DFT results

Crystal & Space group & Case & Theory & Remark & Result \\
\hline
0.25 ML O(hcp)/Ru(0001)-(2×2) & - & C atom (in C8H20N2Si; bonded to 3 H and C; C-C 1.52 Å) of reacted SiH2(NHtBu)2 (split into C8H20N2Si (on O and Ru) and 2 × H (on Ru)), coverage 0.57 × 10¹⁴ cm⁻² & r2SCAN ΔSCF on r2SCAN+rVV10 geometries & its lab check passed, but had no case like this; other products may be lower & core-level C 1s binding energy (from the Fermi level, calibrated to one measured line) 284.32 eV \\
ZnSe & - & Sc_{Zn} defect & r²SCAN & - & distance from the Sc atom to its nearest neighbour, Se (charge 0) 2.60 Å; displacement of the Sc atom from the lattice site (charge 0) 0.05 Å \\
reaction CoCp2* → Co(Cp)* + (Cp)* on Co/Si-terminated CoSi(100) precovered with 10.2 H per nm² & - & in-plane cell area 1.56 nm² & optB88-vdW//rev-vdW-DF2 & the same calculation in rev-vdW-DF2 missed its lab check on clean surfaces' barriers; includes a transfer of charge that depends on the cell, and is probably overstated; a lower path may have been missed; DFT didn't follow the whole path & activation barrier from the adsorbed reactant 1.34 eV \\
wurtzite GaN & P63mc & Li on Ga's site next to S on N's site, charge -1, atom: S with 1 Li at 2.22 Å and 3 Ga at 2.22 to 2.23 Å, part of the defect & r2SCAN ΔSCF & such values missed their lab check, which had only other elements & core-level S 2p binding-energy shift (relative to S on N's site at charge +1) -1.36 eV; initial-state part of the S 2p shift (relative to S on N's site at charge +1) -1.43 eV; final-state (screening) part of the S 2p shift (relative to S on N's site at charge +1) 0.07 eV \\